Calculations on Mg₄MnSe₂Te₃ (space group Imm2) (on the lattice of Cd4MnSe2Te3) with HISS yield a magnetic moment of 0.5 μB/atom. Calculations on KMg2GaO4 (space group I-42m) with HSE06+BSE yield a binding energy of the lowest direct exciton of 0.661 eV, an energy of the lowest bright exciton of 3.831 eV and a refractive index at 589 nm with excitons of 1.827. Calculations on AgAl₃ (space group Pmmm) (on the lattice of NiAl3) with BEEF-vdW yield a calculated band gap of 0.0 eV. With r²SCAN, we obtain for Na₂SrSe₂ (space group P3̄m1) a static dielectric constant of 8. Calculations on V₅Co (space group P4/mmm) with HSE06 yield a density of states within about 0.2 eV of the Fermi level of 0.708 states/eV per atom. With PET-OMat-S (machine-learned potential), we obtain for AlB4P4Sb (space group I-4) (remark: without LO-TO splitting) a highest zone-center phonon of 713 cm-1. With HSE06, we obtain for bcc K a density of states within about 0.2 eV of the Fermi level of 0.654 states/eV per atom and a mean Fermi velocity of 9.642 10⁵ m/s. Calculations on MgCdS2 (space group C2/m) with PBEsol (remark: doubtful) yield a lattice constant c of 7.488 Å.